First-principles data

crystal & space group & case & method & remark & surface energy [J/m²] \\
\hline
ordered Hf₀.₅Zr₀.₅N & P6₃/mmc & (0001) surface, a half-occupied layer of Zr termination above N & DFT-r2SCAN & - & 3.04 \\
ScAg₄ & I4/m & (101) surface, Ag termination above Ag and Sc & DFT-r2SCAN & - & 1.44 \\
CaPtF₆ & P3̄1c & (101̄2) surface, 2 F termination above 2 F & DFT-r2SCAN & - & 0.53 \\
TbCo₂B₂ & I4/mmm & (101) surface, B termination above Co & DFT-r2SCAN & - & 2.68 \\
ScAl2F9 & P-3m1 & (0001) surface, ending in half a plane of F over Al & DFT-r2SCAN & - & 0.95 \\
Ba₃Cd₂As₄ & C2/m & (201̄) surface, a half-occupied layer of Ba termination above As & r2SCAN+rVV10 & - & 0.63 \\
MgCo₂Si & P4/mmm & (100) surface, a half-occupied layer of Co termination above MgSi & DFT-r2SCAN & - & 2.28 \\
CsCu5Se3 & Pmma & (001) surface, ending in Cs over 2 Se & DFT-r2SCAN & The ionisation energy lies outside the usual range, so it may be wrong & 0.36 \\
BaCuScS3 & Cmcm & (130) surface, ending in Cu over Ba & DFT-r2SCAN & - & 0.46 \\
δ-WN & P-6m2 & (0001) surface, ending in half a plane of N over W & DFT-r2SCAN & - & 0.86 \\
Sc₄Pd₃Cu & P4/mmm & (110) surface, Sc₄Pd₃Cu termination above Sc₄Pd₃Cu & DFT-r2SCAN & - & 1.32 \\
Nb3P & I-4 & (100) surface, ending in Nb over P and Nb & DFT-r2SCAN & - & 2.37 \\